DFT results

When the second transition state in the aqueous cleavage of the Ge-O bond of Ge(OH)2F-OGe(OH)3 (a cluster model of GeO2) by H3PO4 (3 further explicit waters, etchant at 1 mol/L, associative path; at this point: H transfer) is calculated with B3LYP-D4/C-PCM, the germanium–oxygen separation along the bond to the leaving group is 1.983 angstrom and the imaginary frequency (absolute value) is 713 cm-1.
We ran RPBE on Cu-for-Ni substitution at the Σ9 (221)[1-10] STGB of CsCl-type NiAl (1 solute atom per 0.74 nm²) (remark: not checked against measurements; the cut leaves faces that lie above the crystal's plain ones) and found that its Rice-Wang change in work of separation per solute atom, solute at its most stable site on either fracture surface (negative if embrittling) is -0.38 eV.
We ran r²SCAN-D4//rev-vdW-DF2 on solid Sn(S2CNEt2)2(Me)2 (molecular crystal, sp. gr. C2/c, Z(primitive) = 6) (remark: the same calculation in rev-vdW-DF2 missed its lab check on differences between like compounds) and found that its energy of sublimation in the static-lattice approximation is 131.1 kJ/mol, its Δ_subH at 298 K is 127.5 kJ/mol and its D4 contribution to ΔE_sub (static) is 87.5 kJ/mol.
When a lateral Te divacancy within one Te sublayer of unsupported monolayer 2H-WTe2 is calculated with rev-vdW-DF2 (remark: not checked against measurements), the E^f[X^0] with μ_Te fixed at bulk elemental Te is 4.55 eV.
When dissociative electron attachment to gas-phase As(NCO)3 producing As(NCO)2⁻ and NCO is calculated with PBE0-D3(BJ)//ωB97X-D3(BJ) (remark: not checked against measurements), the thermodynamic threshold (T = 0 K) is 1.38 eV.
We ran r²SCAN on r²SCAN+rVV10 geometries on a C atom (in C14H17Ru; bonded to H, 2 C and Ru, and to Ru of the surface) of reacted Ru(EtCp)2 (split into C14H17Ru (on Al and Ru) and H (on Ru)) on bare RuAl(110) surface (at a coverage of 1.00/nm²) (remark: other products may be lower) and found that its ground-state Bader charge of C is -0.28 e, its atoms-in-molecules (AIM) charge on C with the core vacancy present and its charge counted is -1.24 e and its number of electrons gained by the adsorbate on core-hole formation from Bader analysis, which overestimates the charge transfer is 0.82.
We ran HSE on Os on Ga's site in InGaZnO4 (P2/m) (Ga and Zn ordered in rows, charge +3, spin 1, about Cs symmetry, nucleus: O with 1 Os at 1.76 Å and 2 Zn at 2.15 Å, 1.76 Å from the atom with the most spin) and found that its isotropic ¹⁷O hyperfine constant A_iso is -7.26 MHz, its anisotropic ¹⁷O hyperfine coupling constant b (A∥ = a + 2b) is -15.2 MHz, its C_Q(¹⁷O) is 6.27 MHz, its asymmetry parameter η is 0.63, its Voronoi atomic spin population ρ is 0.156 electrons and its s-projected spin magnetization within the atom's PAW sphere is 0.002 electrons.
We ran PBEsol + Boltzmann transport with a constant mean free path on CdMo6Se8 (R-3, No. 148) (structure optimized with r2SCAN) (remark: the same calculation in r2SCAN missed its lab check) and found that its apparent Hall density at T = 295 K based on the magnitude of the average R_H is 1.05 ×10²² cm⁻³ and its Hall mobility at 295 K divided by the mean free path in nm is 1.43 cm²/Vs.
When the Br–Lu pair (neutral atoms, isolated) (lowest-energy state found, classical scattering from the repulsive branch, as a function of c.m. collision energy) is calculated with scalar-relativistic ωB97M-V (remark: not checked against measurements), the transport cross-section σ_tr at E = 100 eV is 4.95 Å², the transport cross-section σ_tr at E = 300 eV is 3.10 Å², the transport cross-section σ_tr at E = 1000 eV is 1.73 Å² and the transport cross-section σ_tr at E = 3000 eV is 0.964 Å².
When the first intermediate in the aqueous cleavage of the Si-O bond of Si(OSiH3)2(CH3)-OSiH3 (a cluster model of a low-k organosilicate) by HF with H3PO4 (3 further explicit waters, etchant at 1 mol/L, its parts already together, associative path; at this point: adduct) is calculated with B3LYP-D4/C-PCM, the silicon–oxygen separation along the bond to the leaving group is 1.789 angstrom, the new-bond length d(Si–F) is 1.830 angstrom and the angle between the newly formed bond and the leaving-group bond is 175 °.
When an isolated pair of neutral Cr and Pt atoms (lowest electronic state found, relative to the separate atoms) is calculated with scalar-relativistic Hartree-Fock (remark: not checked against measurements), the interaction energy at a separation of 0.3 Å is 10348.1 eV, the interaction energy at a separation of 0.35 Å is 6890.0 eV, the interaction energy at a separation of 0.4 Å is 4686.5 eV, the interaction energy at a separation of 0.45 Å is 3283.9 eV, the interaction energy at a separation of 0.5 Å is 2368.5 eV and the interaction energy at a separation of 0.6 Å is 1298.9 eV.
When the P interstitial in Ag (Fm-3m, No. 225) is calculated with r²SCAN (remark: not checked against measurements), the formation energy above that of the most favorable P site is 1.25 eV.
We ran harmonic free energies on optB88-vdW//rev-vdW-DF2 on an adlayer of atomic N on Al-terminated D023-ZrAl3(110) (supercell area of 1.47 nm²) (remark: not checked against measurements; rough, and ignores reactions; a lower bound, as no denser layer was counted) and found that its θ_eq(200 °C, 10 Pa N2) is 10.2 per nm², its θ_eq(300 °C, 10 Pa N2) is 10.2 per nm² and its θ_eq(400 °C, 10 Pa N2) is 10.2 per nm².
We ran transition-state theory with Eckart tunneling on ωB97M-V//ωB97X-D3(BJ) on the gas-phase reaction Si(CH3)3(NHSi(CH3)3) + SiH(OSiH3)3 → Si(CH3)3(Si(OSiH3)3) + Si(CH3)3(NH2) (second reactant: a molecular model of a hydride; surface modeled: silica) (remark: not checked against measurements) and found that its decadic logarithm of the fraction of reactive collisions in the infinite-pressure limit at 100 °C is -37.7, its decadic logarithm of the fraction of reactive collisions in the infinite-pressure limit at 200 °C is -31.3, its decadic logarithm of the fraction of reactive collisions in the infinite-pressure limit at 300 °C is -27.1 and its decadic logarithm of the fraction of reactive collisions in the infinite-pressure limit at 400 °C is -24.2.
We ran ωB97M-V/SMD//B3LYP-D4 with 12 explicit outer waters on the reaction [RuO2F(OH)(H2O)] + HF ⇌ [RuO2F2(H2O)2] in aqueous solution (remark: not checked against measurements, and ωB97M-V/SMD's mean absolute error on binding constants is 1.8 log units) and found that its logarithmic equilibrium constant log K at 25 °C is -0.7 and its standard reaction Gibbs energy at 25 °C is 4.2 kJ/mol.
We ran r²SCAN on a freestanding [110]-oriented nanowire, 0.95 nm in diameter, of PtAl (P2_13, No. 198) (wire stoichiometry Al17Pt17, 34 atoms in the 1D unit cell) (remark: not checked against measurements; partly reconstructed from the ideal cut) and found that its energy ΔE above the bulk crystalline phase (T = 0 K) is 0.804 eV/atom and its excess energy per unit nominal surface area at 0 K is 2.12 J/m2.